Simulation summary

Compound & Case & Functional & Remark & Result \\
\hline
substrate-free Hf$_{0.5}$Zr$_{0.5}$O$_2$ film with a thickness of 6 cation layers, cut parallel to the (111) plane of the polar Pca21 crystal & polar axis c, Hf and Zr in alternate planes, with 1 × (OH⁻ added on the positive face and H⁺ added on the negative face), doped with 1 La for Hf and 1 interstitial H per 45 Å² cell, dopants in the outermost cation layer at the polarization's positive face & r²SCAN+rVV10 & not checked against measurements & energy of solution of hexagonal La$_2$O$_3$ with uptake of H$_2$O and formation of monoclinic HfO$_2$ -2.197 eV per La \\
free-standing (101) slab of tetragonal (P42/nmc) ZrO$_2$ with 6 cation layers & 3.6 × 3.6 × 5.2 Å indexing cell, p(1×2), bare, 2 La_Zr with 1 V_O per 91 Å² cell, dopants in the sub-surface cation layer & LDA on r²SCAN+rVV10 geometries & not checked against measurements & reaction energy for La doping that consumes hexagonal La$_2$O$_3$ and yields monoclinic ZrO$_2$ -0.402 eV per La; Δ(E$_{vac}$,near − E$_{vac}$,far) on doping (faces near to and far from the dopants) -0.78 eV \\